Calculated properties

the oxygen vacancy with an added fluorine atom near the interface of monoclinic HfO2(001) deposited on amorphous SiO2 (1.5 Å from interface 1 in m-HfO2) was studied in HISS (remark: one site in one model; shallow levels aren't counted), where its thermodynamically stable charge state at E_F = E_VBM of monoclinic HfO2 equals 1 e and its stable q for E_F = CBM of monoclinic HfO2 equals -1 e.